Calculated properties

We ran r2SCAN + spin-orbit coupling + Boltzmann transport with a constant mean free path on SrGe2 (space group P-3m1) (r2SCAN structure) (remark: not checked against measurements) and found that its transverse orbital magnetoresistance ratio averaged over three axes for field times mean free path of 100 T nm is 3.3 %, its transverse orbital magnetoresistance ratio averaged over three axes for field times mean free path of 1000 T nm is 160 %, its longitudinal orbital MR ratio [ρ(B) − ρ(0)]/ρ(0) at Bℓ = 100 T nm, three-axis mean is 1.5 % and its longitudinal orbital MR ratio [ρ(B) − ρ(0)]/ρ(0) at Bℓ = 1000 T nm, three-axis mean is 40 %.

When Mo6 S8 Sn1 (space group R-3) (cell and coordinates from the r²SCAN meta-GGA) is calculated with LAK + Boltzmann transport with a constant mean free path (remark: not checked against measurements), the transverse orbital magnetoresistance ratio averaged over three axes for field times mean free path of 100 T nm is 1.9 %, the transverse orbital magnetoresistance ratio averaged over three axes for field times mean free path of 1000 T nm is 53 %, the longitudinal orbital MR ratio [ρ(B) − ρ(0)]/ρ(0) at Bℓ = 100 T nm, three-axis mean is 1.1 % and the longitudinal orbital MR ratio [ρ(B) − ρ(0)]/ρ(0) at Bℓ = 1000 T nm, three-axis mean is 22 %.

When Hf2 Ni1 (space group I4/mcm) (cell and coordinates from the r²SCAN meta-GGA) is calculated with HSE06 + Boltzmann transport with a constant mean free path (remark: not checked against measurements), the transverse orbital magnetoresistance ratio averaged over three axes for field times mean free path of 100 T nm is 3.8 %, the transverse orbital magnetoresistance ratio averaged over three axes for field times mean free path of 1000 T nm is 110 %, the longitudinal orbital MR ratio [ρ(B) − ρ(0)]/ρ(0) at Bℓ = 100 T nm, three-axis mean is 1.9 % and the longitudinal orbital MR ratio [ρ(B) − ρ(0)]/ρ(0) at Bℓ = 1000 T nm, three-axis mean is 34 %.

We ran r2SCAN + spin-orbit coupling + Boltzmann transport with a constant mean free path on O1 Zr3 (space group P6_322) (cell and coordinates from the r²SCAN meta-GGA) (remark: not checked against measurements) and found that its transverse orbital magnetoresistance ratio averaged over three axes for field times mean free path of 100 T nm is 1.5 %, its transverse orbital magnetoresistance ratio averaged over three axes for field times mean free path of 1000 T nm is 30 %, its longitudinal orbital MR ratio [ρ(B) − ρ(0)]/ρ(0) at Bℓ = 100 T nm, three-axis mean is 0.58 % and its longitudinal orbital MR ratio [ρ(B) − ρ(0)]/ρ(0) at Bℓ = 1000 T nm, three-axis mean is 9.6 %.

We ran LAK + Boltzmann transport with a constant mean free path on NiAs-type scandium monotelluride (space group P6_3/mmc) (cell and coordinates from the r²SCAN meta-GGA) (remark: not checked against measurements; without dispersion, so weakly bound layers or chains may lie too far apart) and found that its transverse orbital magnetoresistance ratio averaged over three axes for field times mean free path of 100 T nm is 0.69 %, its transverse orbital magnetoresistance ratio averaged over three axes for field times mean free path of 1000 T nm is 23 %, its longitudinal orbital MR ratio [ρ(B) − ρ(0)]/ρ(0) at Bℓ = 100 T nm, three-axis mean is 0.30 % and its longitudinal orbital MR ratio [ρ(B) − ρ(0)]/ρ(0) at Bℓ = 1000 T nm, three-axis mean is 10 %.

When L12 TiRh3 (cell and coordinates from the r²SCAN meta-GGA) is calculated with r2SCAN + Boltzmann transport with a constant mean free path (remark: not checked against measurements), the transverse orbital magnetoresistance ratio averaged over three axes for field times mean free path of 100 T nm is 0.41 %, the transverse orbital magnetoresistance ratio averaged over three axes for field times mean free path of 1000 T nm is 18 %, the longitudinal orbital MR ratio [ρ(B) − ρ(0)]/ρ(0) at Bℓ = 100 T nm, three-axis mean is 0.14 % and the longitudinal orbital MR ratio [ρ(B) − ρ(0)]/ρ(0) at Bℓ = 1000 T nm, three-axis mean is 3.8 %.

When YPb2 (space group Cmcm) (r2SCAN structure, axes c < a < b) is calculated with PBEsol + Boltzmann transport with a constant mean free path (remark: not checked against measurements), the transverse orbital magnetoresistance ratio averaged over three axes for field times mean free path of 100 T nm is 2.8 %, the transverse orbital magnetoresistance ratio averaged over three axes for field times mean free path of 1000 T nm is 60 %, the longitudinal orbital MR ratio [ρ(B) − ρ(0)]/ρ(0) at Bℓ = 100 T nm, three-axis mean is 1.4 % and the longitudinal orbital MR ratio [ρ(B) − ρ(0)]/ρ(0) at Bℓ = 1000 T nm, three-axis mean is 27 %.

When Hf1 Sb1 (space group Cmcm) (r2SCAN-optimized geometry with lattice parameters a < b < c) is calculated with LAK + Boltzmann transport with a constant mean free path (remark: not checked against measurements), the transverse orbital magnetoresistance ratio averaged over three axes for field times mean free path of 100 T nm is 1.2 %, the transverse orbital magnetoresistance ratio averaged over three axes for field times mean free path of 1000 T nm is 36 %, the longitudinal orbital MR ratio [ρ(B) − ρ(0)]/ρ(0) at Bℓ = 100 T nm, three-axis mean is 0.37 % and the longitudinal orbital MR ratio [ρ(B) − ρ(0)]/ρ(0) at Bℓ = 1000 T nm, three-axis mean is 9.0 %.